Simulation summary

Y$_{6}$TeO$_{12}$ (R$\bar{3}$, #148), at 300 K by r2SCAN meta-GGA -> intragranular κ$_{lat}$ along the a axis (grain size 100 nm) 3.8 W/(m·K), intragranular κ$_{lat}$ along the b axis (grain size 100 nm) 3.8 W/(m·K), phonon thermal conductivity in the c direction inside one 100 nm grain 4.8 W/(m·K)
Sr3In2As4 (Pnnm), at 600 K by r2SCAN+rVV10 -> intragranular κ$_{lat}$ along the a axis (grain size 100 nm) 0.62 W/(m·K), intragranular κ$_{lat}$ along the b axis (grain size 100 nm) 0.75 W/(m·K), phonon thermal conductivity in the c direction inside one 100 nm grain 1.4 W/(m·K)